DFT results

SrHoSi4N7 [P6_3mc] | r2SCAN shifted to the HSE06 gap | refractive index at long wavelengths 2.11 | electronic permittivity 4.46 | refractive index at 589 nm 2.16 | birefringence at long wavelengths 0.010 | birefringence at 589 nm 0.013 | Abbe number 35